With HSE06 on r2SCAN geometries, we obtain for an O atom (bonded to 1 In, 1 Ga and 2 Zn; 3.23 Å from the defect) at interstitial H (charge +1; as a hydroxyl; nearest metals Ga at 2.4 Å, Ga at 2.6 Å, In at 2.7 Å, In at 2.8 Å and In at 2.8 Å) in amorphous InGaZnO₄ (a-InGaZnO₄) (remark: such values missed their lab check; a learned potential made the glass) an oxygen-17 quadrupolar coupling C_Q of 4.34 MHz.